Crystal; Symmetry; Functional; Result
YCu5Al; Pnma, #62; r2SCAN meta-GGA; "yttrium 4d density of states at the Fermi energy per eV per yttrium atom 0.81; copper 3d density of states at the Fermi energy per eV per copper atom 0.13; aluminum 3p density of states at the Fermi energy per eV per aluminum atom 0.74"
ScCo4Ga3; P4/mmm, #123; r2SCAN meta-GGA; "scandium 3d density of states at the Fermi energy per eV per scandium atom 0.18; cobalt 3d density of states at the Fermi energy per eV per cobalt atom 0.43; gallium 4s density of states at the Fermi energy per eV per gallium atom 0.018; gallium 4p density of states at the Fermi energy per eV per gallium atom 0.13"
MgCu6Si2; P4/mmm, #123; r2SCAN meta-GGA; "copper 3d density of states at the Fermi energy per eV per copper atom 0.10; silicon 3p density of states at the Fermi energy per eV per silicon atom 0.42"
Fe2Pd9In; P4/mmm, #123; r2SCAN meta-GGA; "iron 3d density of states at the Fermi energy per eV per iron atom 0.33; palladium 4d density of states at the Fermi energy per eV per palladium atom 0.49; indium 5s density of states at the Fermi energy per eV per indium atom 0.093; indium 5p density of states at the Fermi energy per eV per indium atom 0.18"
Ta2NbRh; P4/mmm, #123; r2SCAN meta-GGA; "tantalum 5d density of states at the Fermi energy per eV per tantalum atom 0.67; niobium 4d density of states at the Fermi energy per eV per niobium atom 0.89; rhodium 4d density of states at the Fermi energy per eV per rhodium atom 0.65"
Sc6Sb3As2Te; C2/m, #12; r2SCAN meta-GGA; "scandium 3d density of states at the Fermi energy per eV per scandium atom 0.37; antimony 5s density of states at the Fermi energy per eV per antimony atom 0.001; antimony 5p density of states at the Fermi energy per eV per antimony atom 0.080; arsenic 4s density of states at the Fermi energy per eV per arsenic atom 0.001; arsenic 4p density of states at the Fermi energy per eV per arsenic atom 0.049; tellurium 5s density of states at the Fermi energy per eV per tellurium atom 0.002"
YUPt6; P4/mmm; r2SCAN meta-GGA; "yttrium 4d density of states at the Fermi energy per eV per yttrium atom 0.11; uranium 6d density of states at the Fermi energy per eV per uranium atom 0.14; uranium 5f density of states at the Fermi energy per eV per uranium atom 2.21; platinum 5d density of states at the Fermi energy per eV per platinum atom 0.35"
Fe6Ga; R-3m, #166; r2SCAN meta-GGA; "iron 3d density of states at the Fermi energy per eV per iron atom 0.40; gallium 4s density of states at the Fermi energy per eV per gallium atom 0.044; gallium 4p density of states at the Fermi energy per eV per gallium atom 0.23"